Calculated properties

r2SCAN ΔSCF on r2SCAN+rVV10 geometries predicts that a Cl atom (in Cl3Si; bonded to Si; one of 3 alike) of reacted SiCl4 (split into Cl3Si (on P) and Cl (on In)) on bare, unpassivated (110) InP (coverage 0.68 per nm²) (remark: its lab check passed, but had no case like this; other products may be lower) has a Cl 2p3/2 core ionization energy (relative to the vacuum level of the surface with no adsorbate, calibrated using one experimental peak) of 205.10 eV.
PBEsol ΔSCF on r2SCAN+rVV10 geometries gives a Cl atom (in ClF; bonded to F, and to O of the surface) of reacted ClF3 (split into ClF (on O) and 2 × F (on Hf)) on bare monoclinic HfO2(001) (coverage 0.95 per nm²) (remark: its lab check passed, but had no case like this; the surface is metastable, as it has a lower form; other products may be lower; less sure, as electrons probably drifted into a level that the hole pulls down) a Cl 2p3/2 core ionization energy (relative to the vacuum level of the surface with no adsorbate, calibrated using one experimental peak) of 209.19 eV.
HSE06 ΔSCF on r2SCAN+rVV10 geometries predicts that a Cl atom (in Cl3Si; bonded to Si; one of 3 alike) of reacted SiCl4 (split into Cl3Si (on O) and CH3Cl (with CH3 from the slab, with no bond to the surface)) on α-cristobalite SiO2(101) with 4.9 OCH3 per nm² (coverage 0.61 per nm²) (remark: its lab check passed, but had no case like this; other products may be lower) has a Cl 2p3/2 core ionization energy (relative to the vacuum level of the surface with no adsorbate, calibrated using one experimental peak) of 205.31 eV.
r2SCAN ΔSCF on r2SCAN+rVV10 geometries gives a Cl atom (bonded to B; one of 3 alike) of intact adsorbed BCl3 on Si0.5Ge0.5(100), with OH on each dimer's Si and H on its Ge, on alternate sides of the row (coverage 0.82 per nm²) (remark: its lab check passed, but had no case like this; one random arrangement of the alloy) a Cl 2p3/2 core ionization energy (relative to the vacuum level of the surface with no adsorbate, calibrated using one experimental peak) of 203.82 eV.